| Crystal | Symmetry | System | Functional | Remark | Result |
|---|---|---|---|---|---|
| Cd8Mg2SeSTe8 | P1 | - | PET-OMat-S+D3(BJ) (machine-learned potential) | - | polycrystalline shear wave velocity 1.541 km/s; θD^el 161.9 K |
| PoSe3(0 0 1) surface | Im-3m | t_film = 14.7 Å | DFT-PBEsol | - | calculated E_gap 0.00 eV |
| CaIn2Ga2 | I4/mmm | neutral In vacancy defect (Vac_In), calculated in a cell of 25 atoms | r2SCAN+D3(BJ)-ATM | - | near-Fermi-level density of states (DOS, window half-width ≈ 0.4 eV) 0.290 states/eV per atom |
| BaSnNb2O8 | C2/m | - | DFT-r2SCAN | - | hole effective mass mh* harmonically averaged over directions 1.765 mₑ |
| TaNbRu6 | I4/mmm | Hf substituting for Ta, 1 in 4 | DFT-PBEsol | doubtful: it relaxed to a cell whose proportions differ from the given one's by over 8% | substitutional energy 0.05 eV |
| Rh8Sn(0 0 1) surface | I4/mmm | t_film = 3.8 Å | PBEsol+DMFT | - | long-time d-shell moment in the paramagnet (maximum over sites) 0.305 μ_B; maximum short-time (τ = 0) d-shell moment 1.319 μ_B; mass enhancement m*/m 1.368 |
| PdZnF6(11-20) surface | R-3 | t_film = 12.5 Å | HISS | - | E_vac − E_VBM 11.37 eV |
| scandium monoselenide | P63/mmc | neutral Se vacancy defect (Vac_Se) (site 1 of 2), calculated in a cell of 32 atoms | optB88-vdW | - | near-Fermi-level density of states (DOS, window half-width ≈ 0.4 eV) 0.610 states/eV per atom |